DFT results

## Ta2SrLi2Se7 (I4/mmm)
DFT (PBEsol) results
density of states within about 0.4 eV of the Fermi energy: 0.280 states/eV per atom

## ReSO6 (I4/mmm), at 7.5 GPa
DFT (PBEsol) results
density of states within about 0.4 eV of the Fermi energy: 0.269 states/eV per atom

## V3PdZn8 (P4/mmm)
r2SCAN meta-GGA results
remark: not the ground state
density of states within about 0.4 eV of the Fermi energy: 0.459 states/eV per atom
spin polarization near the Fermi level: -41.14 %
max. atomic spin moment m_s: 1.960 Bohr magnetons

## VWHf2O8 (Cmmm)
BLYP results
density of states within about 0.4 eV of the Fermi energy: 0.483 states/eV per atom
spin polarization near the Fermi level: 48.75 %
max. atomic spin moment m_s: 2.204 Bohr magnetons

## RuHf2SiO8 (P-4m2), at 1.5 GPa
DFT (PBE) results
density of states within about 0.4 eV of the Fermi energy: 0.107 states/eV per atom

## Ti4S5Se3 (P3m1)
PBE+D3(BJ) results
density of states within about 0.4 eV of the Fermi energy: 0.397 states/eV per atom

## Ni4SiGe3 (Pmn21), +3% uniaxial strain along [001], other dimensions held
WC results
density of states within about 0.4 eV of the Fermi energy: 0.347 states/eV per atom

## B2 MnHg
DFT (PBE) results
density of states within about 0.4 eV of the Fermi energy: 0.596 states/eV per atom
max. atomic spin moment m_s: 3.671 Bohr magnetons
expt.: ordered moment = 3.7 μB (powder, for Mn, neutron diffraction)

## PdNiSi2 (Pmm2), -1.5% uniaxial strain along [001]
DFT (PBEsol) results
density of states within about 0.4 eV of the Fermi energy: 0.273 states/eV per atom
energy relative to the unstrained structure: 2.448 meV per atom
applied uniaxial stress (σ > 0 for tension): -4.238 GPa

## Ge2BiSb3Te8 (R3m)
DFT-LDA results
density of states within about 0.4 eV of the Fermi energy: 0.404 states/eV per atom

## Fe4Ba2S3Se3 (Amm2), +4.5% shear strain between [010] and [001]
DFT (PBEsol) results
remark: doubtful
density of states within about 0.4 eV of the Fermi energy: 0.680 states/eV per atom
energy relative to the unstrained structure: 2.666 meV per atom
τ: 0.938 GPa

## WNb2Hf3N6 (Cmmm), at 20 GPa
revPBE results
density of states within about 0.4 eV of the Fermi energy: 0.403 states/eV per atom

## Sn3Ge5 (Pm)
DFT (PBEsol) results
density of states within about 0.4 eV of the Fermi energy: 0.089 states/eV per atom

## V2W2S5Te3 (Cm), +1.2% biaxial strain in the (100) plane
r2SCAN+D3(BJ) results
density of states within about 0.4 eV of the Fermi energy: 0.404 states/eV per atom
energy relative to the unstrained structure: 3.329 meV per atom
mean biaxial stress (tension positive): 2.314 GPa

## Ru9MoNb2 (P4/mmm)
DFT (PBE) results
density of states within about 0.4 eV of the Fermi energy: 1.062 states/eV per atom

## TaZrHf2O8 (Amm2)
r2SCAN meta-GGA results
remark: doubtful: the average over energy may be far from the value at the Fermi level itself, and can even change the other way
density of states within about 0.4 eV of the Fermi energy: 0.320 states/eV per atom

## pyrochlore Ru2Cd2O7
r2SCAN meta-GGA results
density of states within about 0.4 eV of the Fermi energy: 0.626 states/eV per atom

## Al12AgNiRh2 (I4/mmm), at 8 GPa
DFT (PBE) results
density of states within about 0.4 eV of the Fermi energy: 0.332 states/eV per atom

## CoFeB (Pbcm), -0.75% uniaxial strain along [001]
DFT (PBE) results
density of states within about 0.4 eV of the Fermi energy: 0.848 states/eV per atom
spin polarization near the Fermi level: -35.71 %
max. atomic spin moment m_s: 2.036 Bohr magnetons
energy relative to the unstrained structure: 0.440 meV per atom
applied uniaxial stress (σ > 0 for tension): -1.938 GPa

## Fe7Co4Ni3 (P4/mmm), -2% uniaxial strain along [001]
DFT (PBE) results
density of states within about 0.4 eV of the Fermi energy: 0.955 states/eV per atom
spin polarization near the Fermi level: -64.36 %
max. atomic spin moment m_s: 2.786 Bohr magnetons
energy relative to the unstrained structure: 0.720 meV per atom
applied uniaxial stress (σ > 0 for tension): -0.876 GPa

## RuTiO4 (P21/c), +1.12% shear strain between [001] and [010]
DFT (PBEsol) results
density of states within about 0.4 eV of the Fermi energy: 0.648 states/eV per atom
spin polarization near the Fermi level: -12.51 %
max. atomic spin moment m_s: 0.336 Bohr magnetons
energy relative to the unstrained structure: 0.472 meV per atom
τ: 1.423 GPa

## RhCa2O4 (Cmce)
rSCAN results
density of states within about 0.4 eV of the Fermi energy: 0.386 states/eV per atom
spin polarization near the Fermi level: -59.54 %
max. atomic spin moment m_s: 0.628 Bohr magnetons

## In2AuCo (Cmmm), +3% biaxial strain in the (100) plane
DFT (PBE) results
remark: doubtful: the average over energy may be far from the value at the Fermi level itself, and can even change the other way
density of states within about 0.4 eV of the Fermi energy: 0.663 states/eV per atom
spin polarization near the Fermi level: -42.44 %

## Hf3Ta2Se8Te2 (P3m1), at 1 GPa
DFT (PBEsol) results
density of states within about 0.4 eV of the Fermi energy: 0.377 states/eV per atom

## Sn5CdO6 (Pmm2)
PBE+D3(BJ) results
remark: doubtful
density of states within about 0.4 eV of the Fermi energy: 0.128 states/eV per atom

## Ti2S3Te (P3m1)
vdW-DF-cx results
remark: doubtful
density of states within about 0.4 eV of the Fermi energy: 0.605 states/eV per atom

## Ir3TiO8 (C2/m), +3.6% uniaxial strain along [010]
DFT (PBE) results
density of states within about 0.4 eV of the Fermi energy: 0.435 states/eV per atom
energy relative to the unstrained structure: 15.62 meV per atom
applied uniaxial stress (σ > 0 for tension): 13.06 GPa

## ReMo3S4Te4 (Pm), +2.4% biaxial strain in the (001) plane
r2SCAN meta-GGA results
density of states within about 0.4 eV of the Fermi energy: 0.353 states/eV per atom

## FeGa2Te4 (P-42m)
DFT-LDA results
density of states within about 0.4 eV of the Fermi energy: 0.473 states/eV per atom
max. atomic spin moment m_s: 2.936 Bohr magnetons

## Pt3NbS6Se2 (P2/m), -2% biaxial strain in the (100) plane
PBE+D3(BJ) results
remark: doubtful
density of states within about 0.4 eV of the Fermi energy: 0.349 states/eV per atom
energy relative to the unstrained structure: 6.599 meV per atom

## SnIn2Pd9 (P-3m1), on the lattice of Ag9In2Sn
r2SCAN meta-GGA results
remark: doubtful
density of states within about 0.4 eV of the Fermi energy: 0.601 states/eV per atom

## LaRh3 (R-3m)
DFT (PBE) results
density of states within about 0.4 eV of the Fermi energy: 0.931 states/eV per atom